DFT results

With r²SCAN, we obtain for La2MgSnO6 (#148) a mean Bader basin volume V_Bader of La of 18.1 Å³, a mean Bader basin volume V_Bader of Mg of 4.5 Å³, a mean Bader basin volume V_Bader of Sn of 9.3 Å³ and a mean Bader basin volume V_Bader of O of 13.2 Å³. With r²SCAN, we obtain for MoRu2 (#12) a mean Bader basin volume V_Bader of Mo of 13.3 Å³ and a mean Bader basin volume V_Bader of Ru of 14.7 Å³. With r²SCAN, we obtain for MgPd9Ga2 (#123) a mean Bader basin volume V_Bader of Mg of 5.4 Å³, a mean Bader basin volume V_Bader of Pd of 16.5 Å³ and a mean Bader basin volume V_Bader of Ga of 11.9 Å³. Calculations on Ca3Ni4Zn2 (#12) with r²SCAN yield a mean Bader basin volume V_Bader of Ca of 14.7 Å³, a mean Bader basin volume V_Bader of Ni of 20.2 Å³ and a mean Bader basin volume V_Bader of Zn of 19.7 Å³.